Simulation summary

| crystal | space group | case | method | result |
|---|---|---|---|---|
| orthorhombic ordered ScHf1.5Zr1.5N4 | Fmmm | - | PET-OMat-S (machine-learned potential) | formation energy -1.89 eV/atom |
| Zr2N2S | P-3m1 | (11-20) surface, 7.2 Å film | WC | ionization potential 4.14 eV |
| monoclinic MoSi2O6(001) | C2/c | slab thickness = 7.3 Å | GGA-PBEsol | electron affinity 5.76 eV |
| tetragonal intermetallic Nb3Ni2 | I4/mmm | - | AM05 | density of states within about 0.2 eV of the Fermi level 0.957 states/eV per atom |
| rhombohedral Na2PbMnBr6 (sodium lead manganese bromide) | R3 | - | DD-PBE0 | calculated widest gap near the Fermi level 4.457 eV; calculated gap between filled and empty levels 4.457 eV; largest spin moment on one atom 4.657 μB |
| orthorhombic intermetallic Sr2MgGa3Sn4 | C222 | neutral Ga vacancy defect (VGa) (5-fold site), 30-atom simulation cell | GGA-PBEsol | density of states within about 0.4 eV of the Fermi level 0.421 states/eV per atom |
| rhombohedral Sb6TeO12 | R-3 | - | rev-vdW-DF2 | hole mass (harmonic mean over directions) 1.622 m_e |
| tetragonal La2Co3NiSi4 (lanthanum cobalt nickel silicide) | P-4m2 | neutral Ni on the Co site (NiCo) (site 1 of 3), 30-atom simulation cell | r²SCAN+rVV10 | density of states within about 0.4 eV of the Fermi level 0.578 states/eV per atom; spin polarisation near the Fermi level 13.43 %; net spin moment of the cell 8.999 μB; largest spin moment on one atom 1.222 μB |